DFT results

N on C's site near the interface of SiO2 on the polar faces of 4H-SiC, 3.9 Å into the 4H-SiC from interface 1, the Si face, (0001), of 4H-SiC against SiO2, at a site bonded to 4 Si by HISS (remark: one site in one model; a metastable level in HSE06; a charge may be bound only by the small cell; the same calculation in HSE06 missed its lab check) → trap energy ET − EV for the 0/-1 transition, with EV of 4H-SiC 3.49 eV